{"formula": "Nb2O2(Se2O5)(SeO3)2", "sg": "Pc", "case": "neutral Se vacancy, site 2a at 0.67 0.07 0.78, Se-rich", "xc": "r2SCAN", "formation energy of the unrelaxed defect [eV]": 8.08, "variation of the total magnetic moment [Bohr magnetons]": 2}
{"formula": "A-type La2O3", "case": "C on the La site", "xc": "r2SCAN", "remark": "a lower state of C_La(+2) may be missing; C_La can rearrange into a lower defect", "double donor level (2+/+) above Ev [eV]": -0.04}
{"formula": "β-Si3N4", "case": "C on the N site", "xc": "HSE06", "total magnetic moment in charge state +1 [Bohr magnetons]": 0, "total magnetic moment in charge state 0 [Bohr magnetons]": 1, "total magnetic moment in charge state -1 [Bohr magnetons]": 0}
{"formula": "CoGeS", "sg": "P21/c", "case": "(010)-oriented surface, outermost layer GeS, subsurface Co, from the bulk band edges", "xc": "r2SCAN", "electron affinity χ [eV]": 4.78}
{"formula": "BiYO3", "sg": "Pnma", "xc": "r2SCAN with HSE06 band edges", "p-type pinning energy E_pin(p) − E_VBM [eV]": 0.46}
{"formula": "TiAl2MgO6", "sg": "R3", "case": "vacancy on the Ti sublattice, at the defect's most favorable μ limit", "xc": "r2SCAN with HSE06 band edges", "defect formation energy of the 0 charge state for EF at the valence band edge [eV]": 7.44, "defect formation energy of the -3 charge state for EF at the valence band edge [eV]": 13.31, "defect formation energy of the -4 charge state for EF at the valence band edge [eV]": 16.70}
{"formula": "Pd3RuLa2Ge4", "sg": "P-4m2", "case": "(001)-oriented surface, outermost layer La, subsurface Ge and, on the other side, outermost layer Pd, subsurface 2 Ge", "xc": "r2SCAN", "mean E_surf [J/m^2]": 1.46, "mean surface stress (fxx + fyy)/2 (tension positive) [N/m]": 1.0}
{"formula": "LiTaO3", "case": "N migration by the vacancy mechanism, rhombohedral, on O's site, paired with a vacancy of O, charge +1", "xc": "RPA+ on HSE06's orbitals", "remark": "this method missed its lab check", "migration energy within the (0 0 1) plane [eV]": 1.82}